Simulation summary

compound	space group	system	method	remark	result
ZnInGaO$_4$	R3m	point defect Pt$_{Zn}$, modeled as ordered, net defect charge +2 e, 2S = 2, defects at 1 × 10²⁶ m⁻³, scattering by free carriers omitted	HSE06 (partly with r²SCAN force constants) + T-matrix and Boltzmann transport	the same calculation in r2SCAN missed its lab check on dopants that give free carriers; the defect's scattering is probably a little low; leaves out scattering by the defect's spin or reorientation; the real, disordered material conducts heat much less well	lattice thermal conductivity perpendicular to the c axis at 300 K 16.9 W/m·K; κ$_{ph}$(300 K) along c 13.0 W/m·K
diamond cubic Si	Fd-3m	Pb on Si's site, neutral	HSE06 (partly with r²SCAN force constants) + T-matrix and Boltzmann transport	the same calculation in r2SCAN missed its lab check	κ$_{ph}$ (T = 300 K, n$_{def}$ = 1 × 10¹⁷ cm⁻³) 171 W/m·K; phononic thermal conductivity at 300 K with 1 × 10¹⁸ defects per cubic centimeter 159 W/m·K; κ$_L$ at 300 K with 1 × 10¹⁹ defects/cm³ 126 W/m·K; phonon thermal conductivity at 300 K and a defect density of 1 × 10²⁰ cm⁻³ 61.8 W/m·K
wurtzite ZnO	P63mc	Au on Zn's site, charge -1, Au relaxed off the site, no free-carrier scattering, 1e20 defects/cm³, averaged over directions	r²SCAN + T-matrix and Boltzmann transport	this method missed its lab check on dopants that give free carriers; the defect's scattering is probably a little low	LTC at 300 K with a 20 nm boundary MFP 8.33 W/m·K; LTC at 300 K with a 100 nm boundary MFP 13.1 W/m·K; LTC at 300 K with a 1000 nm boundary MFP 17.6 W/m·K
3C-SiC	F-43m	Nb on C's site, charge +3, Nb relaxed off the site, like an interstitial beside a vacancy, no free-carrier scattering, 1e20 defects/cm³	PBEsol (partly with r²SCAN force constants) + T-matrix and Boltzmann transport	the same calculation in r2SCAN missed its lab check on dopants that give free carriers; may not be converged in the phonon mesh	lattice thermal conductivity at 300 K with defect scattering from the mass difference only 197 W/m·K